DFT results

r2SCAN on r2SCAN+rVV10 geometries run on hydroxylated (-111) surface of monoclinic HfO2 with 2.3 terminal and 2.3 bridging OH groups per nm², surface Hf atom (bonded to 6 O and H; 1.6 Å below the adsorbate-free surface's top heavy atom; one of 2 alike) beside intact adsorbed SiH3(NiPr2), 0.76 nm⁻² coverage finished: Q_Bader of Hf (ground state) = 2.61 e, Hf Bader charge (core-hole state, incl. hole charge) = 2.71 e, initial-state ΔBE(Hf 4f7/2) range across like atoms (max − min) = 0.05 eV